When a Sc–H defect pair (Sc_Hf–H_i) in o-HfO2 in Pca21, no. 29 is calculated with DFT-HSE06 (remark: shallow levels aren't counted), the highest stable charge state is 1 e and the lowest stable charge state is -2 e.